Computed values

AlAs, Al-site Be (Be_Al) / HSE06 (remark: not checked against measurements) / highest stable defect charge state: 0.00 e / lowest value of q among the stable charge states: -1 e